DFT results

crystal & symmetry & theory & result \\
\hline
half-Heusler HfPtPb & - & vdW-DF3-opt2 & C44 61.42 GPa; isotropic Poisson ratio (VRH) 0.319; longitudinal acoustic velocity (polycrystalline average) 3.786 km s⁻¹; polycrystalline shear wave velocity 1.951 km s⁻¹; ΘD (elastic) 231.6 K \\
CaAg2 & #191 & GGA-PBEsol & ΘD (elastic) 203.6 K \\